MnInAsO6 [P312], temperature: 300, mass of: In, mass: 45.0
functional: Boltzmann equation in r2SCAN+U, with In's mass set to 45
remark: without scattering by spins
r2SCAN+U phonon thermal conductivity in the b direction at room temperature from the Boltzmann transport equation with one element's atomic mass changed: 25.81 W m-1 K-1
κL along c at room temperature (r2SCAN+U BTE, modified mass for one element): 15.90 W m-1 K-1

CuZn4O5 [No. 82], temperature: 300, mass of: Cu, mass: 20.0
functional: Boltzmann equation in r2SCAN+U, with Cu's mass set to 20
remark: without scattering by spins
r2SCAN+U phonon thermal conductivity in the b direction at room temperature from the Boltzmann transport equation with one element's atomic mass changed: 4.43 W m-1 K-1
κL along c at room temperature (r2SCAN+U BTE, modified mass for one element): 5.62 W m-1 K-1